Calculated properties

- CoLaC in P42/mmc, no. 131, C_Co⁰, 24-atom cell: r2SCAN (remark: doubtful) mean density of states in a window of roughly ±0.4 eV centred on EF 0.356 states/eV per atom, spin polarization near the Fermi level -5.01 %, net spin magnetic moment per cell 1.474 μ_B, max. atomic spin moment ms 1.596 μ_B
- TiCu4ZnAl2 in P4/mmm, Li substituting for Zn, 1 in 4: r2SCAN+SOC mean density of states in a window of roughly ±0.4 eV centred on EF 0.366 states/eV per atom
- HfZr2TaN4 in P-6m2: r2SCAN mean density of states in a window of roughly ±0.4 eV centred on EF 0.310 states/eV per atom
- Sc12In3Sn in P4/mmm, Cd substituting for In (site 1 of 2), 1 in 6: HSE12s mean density of states in a window of roughly ±0.4 eV centred on EF 1.268 states/eV per atom
- AlNb4GeC2 in P-6m2, no. 187: HSE06 mean density of states in a window of roughly ±0.4 eV centred on EF 0.306 states/eV per atom, Voigt–Reuss–Hill shear modulus 116.6 GPa, Young's modulus (Voigt–Reuss–Hill average) 293.2 GPa, c11 324.4 GPa, c12 123.3 GPa, c13 153.2 GPa
- NbTi5C3 in C2/m, no. 12: PBEsol mean density of states in a window of roughly ±0.4 eV centred on EF 0.623 states/eV per atom
- AgW4 in I4/m, no. 87, Pd_Ag, 1 in 5: LDA mean density of states in a window of roughly ±0.4 eV centred on EF 0.823 states/eV per atom
- ZnAgIrLa2 in P-1, no. 2, Ag_Ir⁰, 30-atom cell: r2SCAN mean density of states in a window of roughly ±0.4 eV centred on EF 0.697 states/eV per atom
- Pd2TeSe2S in P21, no. 4: rev-vdW-DF2 mean density of states in a window of roughly ±0.4 eV centred on EF 0.372 states/eV per atom
- AlInHf2 in P4/mmm, no. 123: PBEsol mean density of states in a window of roughly ±0.4 eV centred on EF 0.649 states/eV per atom, Voigt–Reuss–Hill shear modulus 54.37 GPa, Young's modulus (Voigt–Reuss–Hill average) 140.5 GPa, c11 190.6 GPa, c12 78.31 GPa, c13 74.16 GPa
- ReWNb2Se8 in Pmm2, no. 25, Sb_Se (site 3 of 4), 1 in 16: rVV10 mean density of states in a window of roughly ±0.4 eV centred on EF 0.474 states/eV per atom, net spin magnetic moment per cell 0.000 μ_B, max. atomic spin moment ms 0.000 μ_B
- Sc6GeS5 in C2/m, no. 12: LDA mean density of states in a window of roughly ±0.4 eV centred on EF 0.460 states/eV per atom
- Pt4Co2Cu3 in C2/m, no. 12: r2SCAN mean density of states in a window of roughly ±0.4 eV centred on EF 0.578 states/eV per atom, spin polarization near the Fermi level -39.23 %, max. atomic spin moment ms 2.165 μ_B
- SnNiBaGe2 in I4mm, no. 107, Pt_Ni, 1 in 5: r2SCAN mean density of states in a window of roughly ±0.4 eV centred on EF 0.375 states/eV per atom
- InIrO4 in I41md, no. 109, Ir_In⁰, 24-atom cell: SCAN mean density of states in a window of roughly ±0.4 eV centred on EF 0.491 states/eV per atom
- LaPd4B in P6/mmm: r2SCAN+SOC mean density of states in a window of roughly ±0.4 eV centred on EF 0.366 states/eV per atom
- Ti5Zr2HfN4 in Pmm2, no. 25, Sn_Ti (site 4 of 4), 1 in 15: r2SCAN mean density of states in a window of roughly ±0.4 eV centred on EF 0.497 states/eV per atom
- TaTi3C2 in R-3m, no. 166, Xe_i⁰, 24-atom cell: r2SCAN mean density of states in a window of roughly ±0.4 eV centred on EF 0.568 states/eV per atom
- IrV2WO8 in Imm2, no. 44: PBEsol mean density of states in a window of roughly ±0.4 eV centred on EF 0.355 states/eV per atom, spin polarization near the Fermi level 55.96 %, max. atomic spin moment ms 0.970 μ_B
- Ga2CuTe4 in P-42m, no. 111: HSE06 mean density of states in a window of roughly ±0.4 eV centred on EF 0.377 states/eV per atom
- SnSi5C4Ge2 in Pmm2, As substituting for C (site 1 of 4), 1 in 16: PBEsol mean density of states in a window of roughly ±0.4 eV centred on EF 0.152 states/eV per atom
- Ga2V3HfN2 in P3m1, no. 156, C_N (next to 3 Hf and 3 V), 1 in 8: r2SCAN (remark: doubtful: the cell isn't fully relaxed) mean density of states in a window of roughly ±0.4 eV centred on EF 0.589 states/eV per atom, spin polarization near the Fermi level 14.70 %, net spin magnetic moment per cell 3.245 μ_B, max. atomic spin moment ms 1.023 μ_B
- L10 PdMn, Bi_Mn, 1 in 16: r2SCAN+rVV10 mean density of states in a window of roughly ±0.4 eV centred on EF 0.332 states/eV per atom, spin polarization near the Fermi level 2.97 %, net spin magnetic moment per cell 4.084 μ_B, max. atomic spin moment ms 4.283 μ_B
- Al4PdPt3Sr2 in P-4m2, no. 115, Al_Pt⁰ (4-fold site), 30-atom cell: r2SCAN+D3(BJ) mean density of states in a window of roughly ±0.4 eV centred on EF 0.463 states/eV per atom
- Rh3Ti in Pm-3m, no. 221, Au_Rh, 1 in 24: rev-vdW-DF2 mean density of states in a window of roughly ±0.4 eV centred on EF 0.842 states/eV per atom
- Hf6TiN7 in I4/mmm, C substituting for N (site 3 of 4), 7.14% C: PBEsol mean density of states in a window of roughly ±0.4 eV centred on EF 0.319 states/eV per atom
- MoTa in P4mm, no. 99: PBEsol mean density of states in a window of roughly ±0.4 eV centred on EF 0.674 states/eV per atom
- GaCr2V2Se8 in Imm2, no. 44: r2SCAN (remark: doubtful: the cell's symmetry or starting geometry may have kept it from a lower structure) mean density of states in a window of roughly ±0.4 eV centred on EF 0.270 states/eV per atom, spin polarization near the Fermi level 96.43 %
- Au3MgBa2Ge4 in P-4m2, no. 115, Si_Ge (site 1 of 3), 1 in 16: PBEsol mean density of states in a window of roughly ±0.4 eV centred on EF 0.369 states/eV per atom
- In2Ti4Hf2C in I4/mmm, no. 139, Ti_Hf⁰, 36-atom cell: r2SCAN+SOC mean density of states in a window of roughly ±0.4 eV centred on EF 0.942 states/eV per atom
- Sn2Ir in Fm-3m, no. 225, Bi_Sn, 1 in 16: HSE06 mean density of states in a window of roughly ±0.4 eV centred on EF 0.354 states/eV per atom
- PdPt5Ge2Si in Cm, no. 8, Vac_Pt⁰ (site 1 of 3), 27-atom cell: r2SCAN mean density of states in a window of roughly ±0.4 eV centred on EF 0.213 states/eV per atom